Li5TaO5 (C2/m), W_Ta center
functional: r²SCAN with HSE06 band edges
zero phonon line (hole capture at charge 0): 3.85 eV
relaxation energy (hole capture at charge 0): 1.06 eV
mean phonon energy (hole capture at charge 0): 93 meV
lower bound on the Huang Rhys factor (hole capture at charge 0): 11.4
classical barrier to nonradiative capture (hole capture at charge 0): 1.85 eV
emission peak if radiative (hole capture at charge 0): 2.79 eV